amorphous indium-gallium oxide (2:1 In:Ga), O atom (bonded to 2 In and 1 Ga; 3.64 Å from the defect) at interstitial H (charge +1; as a hydroxyl; nearest metals Ga at 2.3 Å, In at 2.4 Å, Ga at 2.6 Å, In at 3.0 Å and In at 3.4 Å) by HSE06 on r2SCAN geometries (remark: such values missed their lab check; a learned potential made the glass) → ¹⁷O quadrupolar coupling constant C_Q 5.52 MHz